Crystal & System & Method & σ$_{2D}$ (uniaxial, tensile positive) [N/m] \\
\hline
TiSnSSe$_{3}$ & 2D sheet, +2% uniaxial strain along a shortest lattice vector & DFT-LDA & 0.572 \\